Calculated properties

Q: What does PBEsol give for a Nb₂O₅(010) slab [Pmmn, orthorhombic] (19.3 Å film)?
A: The E_vac − E_VBM is 5.82 eV.
When Nb2O5 (phase not stated) is measured, the ionisation energy is 7.79 eV.

Q: What does PBE+D3(BJ) give for Ca₂SrF₆ [Immm, orthorhombic]?
A: The effective mass of electrons is 0.54 m₀.

Task: estimate the PBE+D3(BJ) result for Zn₂GeSiN₄ [Pc, monoclinic] (remark: doubtful: it includes the strain energy of another functional's geometry).
Answer: formation energy from the elements -0.58 eV atom⁻¹

Q: What does r2SCAN give for SnFe₈Ti₄C₃ [Pm3̄m, cubic]?
A: The compression modulus is 242 GPa.

Q: What does PBEsol give for a SnCrO₄(100) slab [Cmmm, orthorhombic] (6.5 Å film)?
A: The total magnetic moment per atom is 0.33 μB per atom.

Q: What does LDA give for a NiPdGeSi(010) slab [P2₁/m, monoclinic] (3.4 Å film)?
A: The density of states N(E) averaged over approximately EF ± 0.2 eV is 0.470 states/eV per atom.

Q: What does PBEsol give for a Te-I(0001) slab (15.9 Å film)?
A: The γ_surf is 0.48 J/m^2.

Q: What does PBE give for As_Se in ordered PbS₀.₇₅Se₀.₂₅ [I4/mmm, tetragonal] (1 in 4)?
A: The lattice parameter a is 6.047 angstrom, the unit-cell parameter c is 12.07 angstrom, the average nearest-neighbor distance at the 6-coordinate dopant site is 2.985 angstrom and the change in average atomic volume is -1.137 %.

Task: estimate the SevenNet-l3i5 (machine-learned potential) result for an AlBa₂As(010) slab [Amm2, orthorhombic] (10.2 Å film).
Answer: γ_surf 0.35 J/m^2

Task: estimate the PBE result for Sn_As (site 3 of 6) in AlIn₅As₆ [Cm, monoclinic] (4.17% Sn).
Answer: lattice parameter a 22.47 angstrom, b 4.341 angstrom, unit-cell parameter c 7.517 angstrom, average nearest-neighbor distance at the 4-coordinate dopant site 2.757 angstrom and change in average atomic volume 1.113 %

Task: estimate the PBE result for a (100) thin film of MoW₂Si₆ (about 12 Å thick ({112} on the underlying tetragonal axes), with As for the outermost Si).
Answer: density of states N(E) averaged over approximately EF ± 0.2 eV 0.422 states/eV per atom

Q: What does HSE06 give for neutral v_Si in ordered Sn₀.₅Si₀.₅O₂ [Cmmm, orthorhombic] (24-atom cell)?
A: The calculated max. energy gap near EF is 1.650 eV, the calculated HOMO-LUMO gap is 0.108 eV, the M_tot per cell is 4 Bohr magnetons and the maximum spin magnetic moment on a single atom is 0.670 Bohr magnetons.